Hf1 O8 Sr2 Zr2 (C2/m, monoclinic) | GGA-PBEsol | average electronic part of the relative permittivity 3.913 | n<sub>avg</sub> (long-wavelength limit, mean over directions) 1.978
Cu2ScInW4O16 (C2) | r2SCAN+D3(BJ) (remark: doubtful) | average electronic part of the relative permittivity 7.681 | n<sub>avg</sub> (long-wavelength limit, mean over directions) 2.771
Cd4 Mg2 S3 Se3 (P3m1, trigonal), (0001)-plane biaxial strain: -1% | r2SCAN+D3(BJ)-ATM | average electronic part of the relative permittivity 5.175 | n<sub>avg</sub> (long-wavelength limit, mean over directions) 2.275
As1 H3 K3 Na3 Sb2 (R3, rhombohedral) | SOGGA (remark: doubtful) | average electronic part of the relative permittivity 6.083 | n<sub>avg</sub> (long-wavelength limit, mean over directions) 2.466